At the r2SCAN on r2SCAN+rVV10 geometries level, a C atom (bonded to 3 H and C) of intact adsorbed Pt(MeCp)Me3 on Ru(0001), with a quarter layer of O in hcp hollows (2×2) (coverage 0.99 per nm²) (remark: partly dissociated, with a bond stretched by over 18%) shows a Q_Bader of C (ground state) of 0.01 e, a final-state Bader charge of C, including the core-hole charge of -1.13 e and a Bader electrons gained by the adsorbate upon core-hole creation (overestimates the charge transfer) of 0.63.
According to r2SCAN on r2SCAN+rVV10 geometries, a C atom (in C2H5Cl3Ta; bonded to 3 H and C) of the adsorbed product of the step O-TaCl4* + BEt3 → O-TaEtCl3* + BEt2Cl (earlier: TaCl5 binds at O-H and loses Cl as HCl) on hydroxylated α-cristobalite SiO2(101) (single silanols, 4.9 OH/nm²) (coverage 0.61 per nm²) (remark: the product may have lower forms) has a Q_Bader of C (ground state) of 0.00 e, a final-state Bader charge of C, including the core-hole charge of -1.08 e and a Bader electrons gained by the adsorbate upon core-hole creation (overestimates the charge transfer) of 0.09.